Simulation summary

According to PBEsol on HSE06 geometries, Al on Si's site next to interstitial H in Si2N2O (space group Cmc21) (charge +1, spin 1/2, about C1 symmetry, nucleus: N with 3 Si at 1.72 to 1.76 Å, 2.76 Å from the atom with the most spin) has an isotropic hyperfine parameter A<sub>iso</sub> of ¹⁴N of 3.34 MHz, a ¹⁴N anisotropic hyperfine constant b (A∥ = a + 2b) of 2.59 MHz, a quadrupolar coupling constant C<sub>Q</sub> for nitrogen-14 of -1.79 MHz and a spin-up minus spin-down electron count in the atom's Voronoi cell of 0.051 electrons.
At the hybrid DFT (HSE06) level, B on Ga's site next to a vacancy of Ga in zinc-blende GaAs (space group F-43m) (in the lowest form on its migration path) (remark: the same calculation in r2SCAN missed its lab check) shows a relaxation volume for q = -3, E<sub>F</sub> at the VBM of -34.2 Å³ and a relaxation volume ΔV<sub>rel</sub> of the -3 charge state, Fermi energy at the conduction band edge of -90.4 Å³.